Simulation summary

diffusion of the interstitial H in bulk CsCl-type RhAl by r2SCAN (remark: not checked against measurements) => Em 0.34 eV
clean Ge(100)-p(2×2) surface with asymmetric dimers, O atom (in ClMoO2; bonded to Mo, and to Ge of the surface) of the adsorbed product of the step MoO2Cl2 → MoO2Cl* + Cl*, coverage 0.78 per nm² by r²SCAN ΔSCF on r²SCAN+rVV10 geometries (remark: not checked against measurements; the product may have lower forms; less sure, as electrons probably drifted into a level that the hole pulls down) => O 1s BE shift (reference: O attached to Mo in MoO2Cl2 vapor) -3.26 eV, final-state contribution to the O 1s core-level shift relative to O bonded to Mo in gas-phase MoO2Cl2 -2.48 eV